Simulation summary

Q: What does r2SCAN with independent particles and HSE06's gap, where absorption reaches 1 per μm give for MoLu2O6 [C2/c, no. 15] (gap: HSE06, wavelength: 589, thickness: 500) (remark: 0.59 eV above the gap)?
A: The absorption onset (α = 1 μm⁻¹) is 3.78 eV.

Q: What does r2SCAN with independent particles and HSE06's gap, where absorption reaches 1 per μm give for Al2Sr3O6 [I4/mmm, no. 139] (gap: HSE06, wavelength: 589, thickness: 500) (remark: by direct transitions alone, 0.98 eV above the indirect gap)?
A: The absorption onset (α = 1 μm⁻¹) is 4.63 eV.

Task: estimate the r2SCAN with independent particles and HSE06's gap, where absorption reaches 1 per μm result for ZnSrO2 [Pnma, no. 62] (gap: HSE06, wavelength: 589, thickness: 500).
Answer: absorption onset (α = 1 μm⁻¹) 3.90 eV

Q: What does r2SCAN with independent particles and HSE06's gap, where absorption reaches 1 per μm give for Si6O11(C4H10N2)(OH)2 [C2/c] (gap: HSE06, wavelength: 589, thickness: 500) (remark: by direct transitions alone, 1.27 eV above the indirect gap)?
A: The absorption onset (α = 1 μm⁻¹) is 6.62 eV.